DFT results

When zinc perrhenate in #164 is calculated with rev-vdW-DF2, the conduction-band effective mass is 2.77 m_e.